- amorphous InGaZnO4 of low density (5.24 g/cm³), Zn atom (bonded to 4 O at 1.88 to 2.36 Å), defect-free, quenched sample 3: r2SCAN with semicore states (remark: such values missed their lab check; a learned potential made the glass) ⁶⁷Zn quadrupole coupling C_Q (eQV_zz/h) 34.7 MHz